Simulation summary

formula & space group & theory & bare intraband plasma frequency ħω_p [eV] & smallest eigenvalue of the unscreened plasma frequency tensor [eV] & lowest volume plasmon energy E$_p$ [eV] & localised surface plasmon Q factor (−ε$_1$/ε$_2$) for 633 nm light & α$_s$ (opaque sample) [%] & T$_{lum}$ (film thickness 10 nm) [%] \\
\hline
MgCo2B6 & Immm & r²SCAN & 1.71 & 1.30 & 22.64 & 0.07 & 50 & 31 \\
Ga1 Sn1 Zn11 & C2/m, #12 & r²SCAN & 6.95 & 6.45 & 12.85 & 1.8 & 13 & 10 \\